Simulation summary

| Compound | Method | Minimum adsorbate–surface C–Ru distance [Å] | C-H bond length of the adsorbed species [Å] | C–C bond length in the adsorbate [Å] | C-O bond length of the adsorbed species [Å] | O-H bond length of the adsorbed species [Å] |
|---|---|---|---|---|---|---|
| CHCOH adsorbed on the Ru (0001) facet | rev-vdW-DF2 | 2.12 | 1.10 | 1.44 | 1.36 | 0.98 |